DFT results

Compound, Symmetry, System, Theory, Remark, Result
Y2Ni6AlTl3, "C2/m, No. 12", -, PET-OMat-S (machine-learned potential), -, incompressibility 105 GPa
Zr3RuFe2(101) surface, "P4/mmm, No. 123", 9.0 Å thick, r2SCAN meta-GGA, doubtful, vacuum work function 3.5 eV
SrRh2P2, "I4/mmm, No. 139", "S substituting for P, 1/10 substitution", r2SCAN+SOC, doubtful: it includes the strain energy of another functional's geometry, substitution energy 0.0 eV
GeSbF5, "P1, No. 1", -, evGW@r2SCAN, -, calculated band gap Eg 7.8 eV
Nb2Mo16C9, "Cm, No. 8", two widely spaced dopants, r2SCAN+rVV10, -, mean density of states in a window of roughly ±0.4 eV centred on EF 0.572 states/eV per atom; E(pair) − E(isolated defects) -0.003 eV
SnAl4O7, "Pmn2_1, No. 31", "S substituting for O (site 4 of 4), 1/28 substitution", HSE06 hybrid DFT, -, a 12.74 angstrom; b-axis lattice constant 5.229 angstrom; lattice parameter c 5.113 angstrom; average nearest-neighbor distance at the 3-coordinate dopant site 2.227 angstrom; volumetric strain based on volume per atom 3.337 %
MnSe2O5, C2/c, "(001) surface, 10.2 Å film", HISS, -, largest local spin magnetic moment μ_spin 4.474 μB
Ir3RhAl6, "P3m1, No. 156", "neutral Ir-site vacancy (site 2 of 3), 30-atom host supercell", r2SCAN meta-GGA, -, average outward breathing displacement of the defect's nearest neighbours 0.047 angstrom; maximum host-atom displacement Δr_max 0.212 angstrom
Hf4Ru5Zn, "P4/mmm, No. 123", "neutral Ru on the Zn site, 40 atoms per supercell, pure elements as reference", DFT (PBEsol), doubtful, defect formation energy 1.3 eV
Ba2Ag2Sn, C2/c, "(010) surface, 9.4 Å film", HSEsol, doubtful, vacuum work function 2.7 eV
Hf2ZrCr2N5, "R-3m, No. 166", "neutral Cr-site vacancy, 40-atom host supercell", r2SCAN meta-GGA, -, mean density of states in a window of roughly ±0.4 eV centred on EF 0.308 states/eV per atom; spin polarization near EF -4.40 %; total magnetization of the cell 15.69 μB; largest local spin magnetic moment μ_spin 2.713 μB
IrNiSi, F-43m, "(110) surface, 7.7 Å film", HSE06 hybrid DFT, -, calculated band gap Eg 0.0 eV
α-stannous selenide, -, "Ag substituting for Sn, 1/16 substitution", r2SCAN+rVV10, -, a 11.48 angstrom; b-axis lattice constant 4.083 angstrom; lattice parameter c 4.597 angstrom; average nearest-neighbor distance at the 3-coordinate dopant site 2.612 angstrom; volumetric strain based on volume per atom -0.790 %
Sr6PdNi, "P-31c, No. 163", "Pt substituting for Pd, 1/4 substitution", DFT (PBEsol), -, substitution energy -0.7 eV
Hf4TiZn5, P4/mmm, "(110) surface, 6.8 Å film", DFT (PBEsol), -, γ_surf 2.0 J/m²
Zr3C2O(010) surface, "C2/m, No. 12", 9.8 Å thick, HSE06 hybrid DFT, -, calculated band gap Eg 0.0 eV
Sr2PtH4, "I4/mmm, No. 139", "neutral H-site vacancy (1-fold site), 35 atoms per supercell, pure elements as reference", DFT (PBEsol), -, defect formation energy 1.7 eV
Zn2Sn2PBiSb2, "C2, No. 5", -, r2SCAN meta-GGA, doubtful: it includes the strain energy of another functional's geometry, ΔEf -0.1 eV per atom
Tl2PdHgCl6, "C2/m, No. 12", -, DFT (PBEsol), doubtful, conduction-band effective mass 1.56 m_e
NbOI3, C2, "Zr substituting for Nb, 1 in 6", DFT (PBEsol), doubtful: it includes the strain energy of another functional's geometry, substitution energy -1.5 eV
Ta4Rh(110) surface, "I4/m, No. 87", 5.0 Å thick, r2SCAN+D3(BJ)-ATM, -, mean density of states in a window of roughly ±0.2 eV centred on EF 1.435 states/eV per atom
CdHg4S2Se3, Imm2, "(100) surface, 8.5 Å film", r2SCAN+D3(BJ), -, electron affinity (EA) 4.7 eV
La2CeSn3Bi6, "C2/m, No. 12", -, rMS-RPBEl, -, mean density of states in a window of roughly ±0.4 eV centred on EF 0.886 states/eV per atom
RuCuZn2, Fm-3m, "(110) surface, 4.2 Å film", r2SCAN meta-GGA, -, mean density of states in a window of roughly ±0.2 eV centred on EF 0.665 states/eV per atom